[HSE06] CdCa2AsSb (space group Cmc21), copper substitutional on cadmium, 1 in 6 (remark: doubtful): substitution energy = 0.96 eV